Computed values

According to r²SCAN+U, an interstitial boron atom (B(i)) in low-temperature orthorhombic NiLa2O4 (remark: with the framework broken) has a binding energy (BE) of one additional B atom of -2.55 eV.
At the r²SCAN level, an interstitial boron atom (B(i)) in tetragonal Zr3SiO8 (I-42m) (remark: with the framework broken) shows a binding energy (BE) of one additional B atom of -4.25 eV.
According to r²SCAN, an interstitial boron atom (B(i)) in rhombohedral Mg-Zn compound Mg6Zn7 (R-3m) has a binding energy (BE) of one additional B atom of -1.92 eV, a ΔV_rel(B_i) of 9.9 Å^3 and a change in total magnetic moment of the cell on adding one B atom of 0.00 μ_B.
According to r²SCAN, interstitial B in inverse spinel Zn2SnO4 (Imma) (remark: may include the filling of a band, with the framework broken) has a binding energy (BE) of one additional B atom of -1.57 eV.
According to r²SCAN, interstitial B in MnNi5 (Cmmm) has a binding energy (BE) of one additional B atom of -0.04 eV, a ΔV_rel(B_i) of 8.5 Å^3 and a change in total magnetic moment of the cell on adding one B atom of -1.29 μ_B.
According to r²SCAN, an interstitial boron atom (B(i)) in tetragonal Ta-V compound Ta11V4 (P42/mnm) has a binding energy (BE) of one additional B atom of -0.03 eV, a ΔV_rel(B_i) of 7.8 Å^3 and a change in total magnetic moment of the cell on adding one B atom of 0.00 μ_B.
At the r²SCAN level, an interstitial boron atom (B(i)) in tetragonal lead zirconium oxide (PbZr2O2) (I4/mmm) shows a binding energy (BE) of one additional B atom of -0.70 eV, a ΔV_rel(B_i) of 14.6 Å^3 and a change in total magnetic moment of the cell on adding one B atom of 0.56 μ_B.
According to r²SCAN, interstitial B in HfZr4N (C2/c) has a binding energy (BE) of one additional B atom of 0.74 eV, a ΔV_rel(B_i) of 9.2 Å^3 and a change in total magnetic moment of the cell on adding one B atom of 0.00 μ_B.
According to r²SCAN, an interstitial boron atom (B(i)) in orthorhombic niobium aluminum carbide (Nb3AlC) (Cmcm) has a binding energy (BE) of one additional B atom of -0.79 eV, a ΔV_rel(B_i) of 9.0 Å^3 and a change in total magnetic moment of the cell on adding one B atom of 0.00 μ_B.
At the r²SCAN level, an interstitial boron atom (B(i)) in orthorhombic nickel gallium germanide (Ni4GaGe) (Pmc21) shows a binding energy (BE) of one additional B atom of -1.23 eV, a ΔV_rel(B_i) of 9.4 Å^3 and a change in total magnetic moment of the cell on adding one B atom of 0.00 μ_B.
According to r²SCAN, an interstitial boron atom (B(i)) in rhombohedral scandium carbodiimide (R-3c) (remark: with the framework broken) has a binding energy (BE) of one additional B atom of -2.63 eV.
According to r²SCAN, an interstitial boron atom (B(i)) in rhombohedral hafnium tantalum carbide (HfTaC2) (R-3m) has a binding energy (BE) of one additional B atom of -3.03 eV, a ΔV_rel(B_i) of 7.9 Å^3 and a change in total magnetic moment of the cell on adding one B atom of 0.00 μ_B.
At the r²SCAN+rVV10 level, an interstitial boron atom (B(i)) in monoclinic scandium indium telluride (Sc3In2Te6) (C2/m) shows a binding energy (BE) of one additional B atom of -2.28 eV, a ΔV_rel(B_i) of 41.4 Å^3 and a change in total magnetic moment of the cell on adding one B atom of 0.00 μ_B.
At the r²SCAN level, an interstitial boron atom (B(i)) in tetragonal pentatantalum trisilicide shows a binding energy (BE) of one additional B atom of -1.76 eV, a ΔV_rel(B_i) of 7.7 Å^3 and a change in total magnetic moment of the cell on adding one B atom of 0.00 μ_B.
At the r²SCAN+rVV10 level, interstitial B in RbIr2Sb2 (I4/mmm) (remark: with the framework broken) shows a binding energy (BE) of one additional B atom of -1.03 eV.
According to r²SCAN, interstitial B in ScRhAl5 (P4/mmm) has a binding energy (BE) of one additional B atom of -1.22 eV, a ΔV_rel(B_i) of 10.9 Å^3 and a change in total magnetic moment of the cell on adding one B atom of 0.00 μ_B.